Computed values

With r2SCAN on HSE06 geometries, we obtain for a substitutional manganese impurity at the gallium site in GaAs (charge 0, spin 2, about C3v symmetry, nucleus: As with 4 Ga at 2.45 to 2.46 Å, 6.2 Å from the atom with the most spin, mean of 3 alike) (remark: the isotropic part lacks core polarization; in a test radical the isotropic part was over 25% off the all-electron value) a Fermi contact hyperfine constant of ⁷⁵As of 2.89 MHz and a ⁷⁵As anisotropic hyperfine constant b (A∥ = a + 2b) of -2.13 MHz.